monoclinic CsBSe2 [C2/c]
functional: r²SCAN
total magnetic moment per atom: 0.00 μB per atom